{"compound": "H2 on hydroxylated h-La2O3(0001) (10.0 OH/nm²)", "system": "non-dissociative adsorption, θ = 0.83 nm⁻²", "method": "r²SCAN+rVV10", "remark": "one of several forms of this termination; the surface is metastable, as it has a lower form", "d_min(H_ads···La_surf), nonbonded [Å]": 3.15, "largest-magnitude change in H-H bond length on adsorption (signed) [Å]": 0.009}